Computed values

r²SCAN gives a Zn atom (neighbours O at 1.97, 1.98, 2.01 and 2.04 Å; H at 1.82 Å; nearest metal Zn at 2.82 Å; 1.82 Å from the defect) at interstitial H (charge 0; as H on metal; nearest metals Zn at 1.8 Å, Zn at 1.8 Å, Zn at 2.7 Å, Zn at 2.9 Å and Zn at 2.9 Å) in amorphous Ga-Zn-O with Ga:Zn = 1:5 (remark: a learned potential made the glass; this form is never the stable one in HSE06) a local s spin magnetization inside the PAW sphere of -0.010 electrons, a p spin population ρ$_{p}$ inside the atom's PAW sphere of -0.002 electrons and a n$_{d}$↑ − n$_{d}$↓ in the atom's PAW sphere of 0.075 electrons. r²SCAN predicts that an O atom (neighbours Ga at 1.94 Å (which has 4 O), Ga at 1.98 Å (4 O), Zn at 2.03 Å (4 O), In at 2.32 Å (4 O); 3.52 Å from the defect) at an O vacancy holding one H (charge 0; as H on metal; the missing O was bonded to 1 In and 2 Ga; nearest metals Ga at 1.7 Å, In at 2.3 Å, Ga at 2.5 Å, Ga at 3.5 Å and Zn at 3.6 Å) in reduced-density amorphous InGaZnO$_{4}$ (ρ = 5.53 g cm⁻³) (remark: a learned potential made the glass; it may ionize in a larger cell; this form is never the stable one in HSE06) has a local s spin magnetization inside the PAW sphere of 0.011 electrons and a p spin population ρ$_{p}$ inside the atom's PAW sphere of 0.059 electrons. LAK on r²SCAN geometries gives an In atom (neighbours O at 2.04, 2.06, 2.07, 2.21 and 2.23 Å; nearest metal In at 3.08 Å; 4.57 Å from the defect) at an O vacancy (charge +1; the missing O was bonded to 3 In; nearest metals In at 1.7 Å, In at 2.2 Å, In at 2.3 Å, In at 3.2 Å and In at 3.6 Å) in amorphous In-Ga-Zn oxide (In:Ga:Zn = 10:1:1) (remark: a learned potential made the glass; this form is never the stable one in HSE06) a local s spin magnetization inside the PAW sphere of 0.002 electrons, a p spin population ρ$_{p}$ inside the atom's PAW sphere of 0.002 electrons and a n$_{d}$↑ − n$_{d}$↓ in the atom's PAW sphere of 0.001 electrons. HSE06 on r²SCAN geometries gives an In atom (neighbours O at 2.04, 2.05, 2.11 and 2.14 Å; nearest metal Ga at 3.37 Å; 4.79 Å from the defect) at an O vacancy (charge +1; the missing O was bonded to 3 Ga; nearest metals Ga at 1.9 Å, Ga at 2.2 Å, Ga at 2.2 Å, Ga at 3.3 Å and In at 3.3 Å) in amorphous In-Ga oxide (In:Ga = 1:1) (remark: a learned potential made the glass; it may ionize in a larger cell; this form is never the stable one in HSE06) a local s spin magnetization inside the PAW sphere of 0.006 electrons, a p spin population ρ$_{p}$ inside the atom's PAW sphere of 0.002 electrons and a n$_{d}$↑ − n$_{d}$↓ in the atom's PAW sphere of 0.001 electrons. r²SCAN gives a Ga atom (neighbours O at 1.83, 1.83, 1.85 and 1.87 Å; nearest metal Ga at 2.77 Å; 4.59 Å from the defect) at an O vacancy (charge +1; the missing O was bonded to 2 Ga and 1 Zn; nearest metals Ga at 1.8 Å, Zn at 2.0 Å, Ga at 2.7 Å, Ga at 3.5 Å and Ga at 3.6 Å) in amorphous Ga-Zn-O with Ga:Zn = 1:1 (remark: a learned potential made the glass; this form is never the stable one in HSE06) a local s spin magnetization inside the PAW sphere of 0.001 electrons, a p spin population ρ$_{p}$ inside the atom's PAW sphere of 0.001 electrons and a n$_{d}$↑ − n$_{d}$↓ in the atom's PAW sphere of 0.000 electrons. HSE06 on r²SCAN geometries gives a Ga atom (neighbours O at 1.90, 1.92, 1.95 and 2.02 Å; nearest metal Ga at 2.69 Å; 1.82 Å from the defect) with the most spin in its sphere at an O vacancy holding one H (charge 0; as H on metal; the missing O was bonded to 3 Ga; nearest metals Ga at 1.8 Å, Ga at 2.0 Å, Ga at 2.1 Å, Ga at 3.2 Å and Ga at 3.4 Å) in amorphous Ga2O3 (remark: a learned potential made the glass; this form is never the stable one in HSE06) a local s spin magnetization inside the PAW sphere of 0.107 electrons, a p spin population ρ$_{p}$ inside the atom's PAW sphere of 0.098 electrons and a n$_{d}$↑ − n$_{d}$↓ in the atom's PAW sphere of 0.013 electrons. r²SCAN predicts that an In atom (neighbours O at 2.07, 2.09, 2.11 and 2.18 Å; nearest metal Zn at 3.25 Å; 2.33 Å from the defect) at an O vacancy (charge +1; the missing O was bonded to 1 In, 1 Ga and 1 Zn; nearest metals Ga at 1.7 Å, In at 2.3 Å, Zn at 2.4 Å, In at 2.9 Å and Zn at 3.2 Å) in a-InGaZnO (In:Ga:Zn = 4:2:3) (remark: a learned potential made the glass; it may ionize in a larger cell; this form is never the stable one in HSE06) has a local s spin magnetization inside the PAW sphere of 0.010 electrons, a p spin population ρ$_{p}$ inside the atom's PAW sphere of 0.006 electrons and a n$_{d}$↑ − n$_{d}$↓ in the atom's PAW sphere of 0.005 electrons. HSE06 on r²SCAN geometries gives a Ga atom (neighbours O at 1.87, 1.88, 1.90 and 1.90 Å; nearest metal Zn at 2.89 Å; 4.84 Å from the defect) at an O vacancy holding one H (charge 0; as H on metal; the missing O was bonded to 3 Ga; nearest metals Ga at 1.9 Å, Ga at 1.9 Å, Ga at 2.0 Å, Ga at 3.3 Å and Ga at 3.3 Å) in a-InGaZnO (In:Ga:Zn = 1:3:2) (remark: a learned potential made the glass; it may ionize in a larger cell; this form is never the stable one in HSE06) a local s spin magnetization inside the PAW sphere of 0.006 electrons, a p spin population ρ$_{p}$ inside the atom's PAW sphere of 0.005 electrons and a n$_{d}$↑ − n$_{d}$↓ in the atom's PAW sphere of 0.002 electrons. HSE06 on r²SCAN geometries predicts that a Ga atom (neighbours O at 1.80, 1.81, 1.84 and 1.93 Å; nearest metal Zn at 3.07 Å; 4.36 Å from the defect) at an O vacancy (charge +1; the missing O was bonded to 2 Ga and 1 Zn; nearest metals Ga at 1.7 Å, Ga at 2.2 Å, Ga at 3.1 Å, Zn at 3.3 Å and Zn at 3.4 Å) in a-InGaZnO (In:Ga:Zn = 1:1:2) (remark: a learned potential made the glass; this form is never the stable one in HSE06) has a local s spin magnetization inside the PAW sphere of 0.005 electrons, a p spin population ρ$_{p}$ inside the atom's PAW sphere of 0.005 electrons and a n$_{d}$↑ − n$_{d}$↓ in the atom's PAW sphere of 0.002 electrons. LAK on r²SCAN geometries predicts that a Zn atom (neighbours O at 1.90, 1.94 and 1.96 Å; nearest metal Ga at 2.97 Å; 3.85 Å from the defect) at an O vacancy (charge +1; the missing O was bonded to 1 Ga and 3 Zn; nearest metals Ga at 2.0 Å, Zn at 2.1 Å, Zn at 2.3 Å, Zn at 2.4 Å and Zn at 3.5 Å) in amorphous Ga-Zn-O with Ga:Zn = 1:2 (remark: a learned potential made the glass; this form is never the stable one in HSE06) has a local s spin magnetization inside the PAW sphere of 0.004 electrons, a p spin population ρ$_{p}$ inside the atom's PAW sphere of 0.002 electrons and a n$_{d}$↑ − n$_{d}$↓ in the atom's PAW sphere of 0.001 electrons. r²SCAN gives an O atom (neighbours Ga at 1.91 Å (which has 3 O), Zn at 1.95 Å (4 O), In at 2.37 Å (5 O), In at 2.38 Å (5 O); 2.19 Å from the defect) at an O vacancy (charge +1; the missing O was bonded to 2 In and 2 Ga; nearest metals Ga at 1.8 Å, Ga at 2.1 Å, In at 2.2 Å, In at 2.5 Å and Zn at 3.3 Å) in a-InGaZnO (In:Ga:Zn = 2:3:1) (remark: a learned potential made the glass; this form is never the stable one in HSE06) a local s spin magnetization inside the PAW sphere of 0.011 electrons and a p spin population ρ$_{p}$ inside the atom's PAW sphere of 0.069 electrons. r²SCAN gives a Ga atom (neighbours O at 1.85, 1.88, 1.89 and 1.96 Å; nearest metal Ga at 2.93 Å; 5.03 Å from the defect) at an O vacancy holding two H (charge +1; as H2; the missing O was bonded to 3 Ga; nearest metals Ga at 1.9 Å, Ga at 2.4 Å, Ga at 2.8 Å, Ga at 3.0 Å and Ga at 3.2 Å) in amorphous In-Ga-Zn oxide (In:Ga:Zn = 1:4:1) (remark: a learned potential made the glass; this form is never the stable one in HSE06) a local s spin magnetization inside the PAW sphere of 0.003 electrons, a p spin population ρ$_{p}$ inside the atom's PAW sphere of 0.002 electrons and a n$_{d}$↑ − n$_{d}$↓ in the atom's PAW sphere of 0.000 electrons. HSE06 on r²SCAN geometries predicts that a Ga atom (neighbours O at 1.85, 1.88, 1.90 and 2.01 Å; H at 1.84 Å; nearest metal In at 3.05 Å; 1.84 Å from the defect) at interstitial H (charge 0; as H on metal; nearest metals Ga at 1.8 Å, In at 2.0 Å, Zn at 2.4 Å, In at 2.5 Å and Ga at 2.8 Å) in a-InGaZnO (In:Ga:Zn = 3:2:1) (remark: a learned potential made the glass; the structure isn't a minimum in HSE06; this form is never the stable one in HSE06) has a local s spin magnetization inside the PAW sphere of -0.006 electrons, a p spin population ρ$_{p}$ inside the atom's PAW sphere of -0.004 electrons and a n$_{d}$↑ − n$_{d}$↓ in the atom's PAW sphere of 0.011 electrons. r²SCAN predicts that an O atom (neighbours Ga at 1.85 Å (which has 4 O), Zn at 1.88 Å (4 O), Zn at 1.91 Å (5 O); 5.19 Å from the defect) at an O vacancy holding one H (charge 0; as H on metal; the missing O was bonded to 3 Ga; nearest metals Ga at 1.8 Å, Ga at 1.9 Å, Ga at 2.3 Å, Ga at 2.9 Å and Ga at 3.3 Å) in amorphous Ga-Zn-O with Ga:Zn = 5:1 (remark: a learned potential made the glass; this form is never the stable one in HSE06) has a local s spin magnetization inside the PAW sphere of 0.008 electrons and a p spin population ρ$_{p}$ inside the atom's PAW sphere of 0.074 electrons.